With hybrid DFT (HSE06), we obtain for an interstitial nitrogen atom ($\mathrm{N_{i}}$) in hafnium zirconate (HfZrO$_{4}$) (Pc, No. 7) (spin magnetic moments of 0 and 1 μB in charge states +1 and 0, respectively) (remark: one vibration describes it poorly; such values missed their lab check) a Huang–Rhys factor in charge state +1, starting from the geometry of charge state 0 of 26, an effective phonon energy at charge +1, +1/0 configuration coordinate of 65 meV and an effective phonon energy at charge 0, +1/0 configuration coordinate of 34 meV.

Calculations on a vacancy of Hf next to interstitial H in monoclinic HfO2 (P21/c) (net spin 1 μB at charge -2 and 0 μB at charge -3) with hybrid DFT (HSE06) (remark: one charge is never the lowest (negative U); one vibration describes it poorly; such values missed their lab check) yield a Huang–Rhys factor in charge state -2, starting from the geometry of charge state -3 of 31, an effective phonon energy at charge -2, -2/-3 configuration coordinate of 33 meV, a Huang–Rhys factor in charge state -3, starting from the geometry of charge state -2 of 44, an effective phonon energy at charge -3, -2/-3 configuration coordinate of 35 meV and a photoluminescence linewidth at 0 K for recombination of a conduction-band electron with the defect in charge state -2 of 0.57 eV.

With HISS, we obtain for a substitutional sulfur impurity at the oxygen site ($\mathrm{S_{O}}$) in beta-gallium sesquioxide (C2/m, No. 12) (3-coordinate O site, mean O–Ga bond length 1.91 Å, spin-only moments 0 μB (charge +4) and 1 μB (charge +3), charge +4 in a higher-lying local minimum) (remark: it has rearranged away from the named sites; the same atoms are lower as another defect; a lower electronic state was found; one charge is never the lowest (negative U); one vibration describes it poorly; from an extrapolated curve; such values missed their lab check) a Huang–Rhys factor in charge state +3, starting from the geometry of charge state +4 of 84.

With DD-r2SCAN, we obtain for interstitial N next to interstitial O in diamond cubic Si (Fd-3m) (net spin 0 μB at charge +1 and 1 μB at charge 0) (remark: one charge is never the lowest (negative U); one vibration describes it poorly; such values missed their lab check) a Huang–Rhys factor in charge state +1, starting from the geometry of charge state 0 of 16, an effective phonon energy at charge +1, +1/0 configuration coordinate of 48 meV, an effective phonon energy at charge 0, +1/0 configuration coordinate of 24 meV and a 0 K emission peak width (FWHM) for capture of a VBM hole by the 0 charge state of 0.13 eV.

With DFT (r2SCAN), we obtain for the hydrogen-phosphorus pair ($\mathrm{H_{i}}$–$\mathrm{P_{Si}}$) in quartz (silicon(IV) oxide) (P3$_{2}$21, No. 154) (spin magnetic moments of 0 and 1 μB in charge states +2 and +1, respectively) (remark: a lower electronic state was found; it has rearranged away from the named sites; one charge is never the lowest (negative U); the pair isn't bound at some charges; one vibration describes it poorly; such values missed their lab check) a Huang–Rhys factor in charge state +2, starting from the geometry of charge state +1 of 62, an effective phonon energy at charge +2, +2/+1 configuration coordinate of 64 meV and an effective phonon energy at charge +1, +2/+1 configuration coordinate of 39 meV.

Calculations on the vacancy-oxygen pair ($\mathrm{Va_{As}}$–$\mathrm{O_{As}}$) in cubic gallium monoarsenide (μ$_{tot}$(q = +1) = 1 μB, μ$_{tot}$(q = 0) = 0 μB, q = +1 in a metastable atomic configuration) with hybrid DFT (HSE06) (remark: one charge is never the lowest (negative U); one vibration describes it poorly; from an extrapolated curve; such values missed their lab check) yield a Huang–Rhys factor in charge state +1, starting from the geometry of charge state 0 of 47.

With hybrid DFT (HSE06), we obtain for an interstitial silver atom ($\mathrm{Ag_{i}}$) in alpha-aluminum(III) oxide (μ$_{tot}$(q = 0) = 1 μB, μ$_{tot}$(q = -1) = 0 μB, q = 0 in a metastable atomic configuration) (remark: one charge is never the lowest (negative U); one vibration describes it poorly; such values missed their lab check) a Huang–Rhys factor in charge state 0, starting from the geometry of charge state -1 of 59, an effective phonon energy at charge 0, 0/-1 configuration coordinate of 27 meV, a Huang–Rhys factor in charge state -1, starting from the geometry of charge state 0 of 35, an effective phonon energy at charge -1, 0/-1 configuration coordinate of 43 meV and a 0 K emission peak width (FWHM) for capture of a VBM hole by the -1 charge state of 0.63 eV.

Calculations on the aluminum self-interstitial ($\mathrm{Al_{i}}$) in wurtzite aluminium nitride (P6$_{3}$mc, No. 186) (μ$_{tot}$(q = +3) = 0 μB, μ$_{tot}$(q = +2) = 1 μB, q = +2 in a metastable atomic configuration) with hybrid DFT (HSE06) (remark: one charge is never the lowest (negative U); one vibration describes it poorly; such values missed their lab check) yield a Huang–Rhys factor in charge state +3, starting from the geometry of charge state +2 of 45, an effective phonon energy at charge +3, +3/+2 configuration coordinate of 36 meV, an effective phonon energy at charge +2, +3/+2 configuration coordinate of 30 meV and a 0 K emission peak width (FWHM) for capture of a VBM hole by the +2 charge state of 0.47 eV.

With DD-r2SCAN, we obtain for an interstitial hydrogen atom ($\mathrm{H_{i}}$) in zinc blende ZnS (spin magnetic moments of 0 and 1 μB in charge states +1 and 0, respectively) (remark: a lower electronic state was found; one charge is never the lowest (negative U); one vibration describes it poorly; such values missed their lab check) a Huang–Rhys factor in charge state +1, starting from the geometry of charge state 0 of 120, an effective phonon energy at charge +1, +1/0 configuration coordinate of 27 meV and an effective phonon energy at charge 0, +1/0 configuration coordinate of 27 meV.

With HISS, we obtain for Ga on Ge's site next to S on Ge's site in diamond-cubic Ge (Fd-3m) (net spin 1 μB at charge 0 and 0 μB at charge -1) (remark: it has rearranged away from the named sites; one vibration describes it poorly; such values missed their lab check) a Huang–Rhys factor in charge state 0, starting from the geometry of charge state -1 of 45, an effective phonon energy at charge 0, 0/-1 configuration coordinate of 14 meV, a Huang–Rhys factor in charge state -1, starting from the geometry of charge state 0 of 23, an effective phonon energy at charge -1, 0/-1 configuration coordinate of 13 meV and a 0 K emission peak width (FWHM) for capture of a VBM hole by the -1 charge state of 0.18 eV.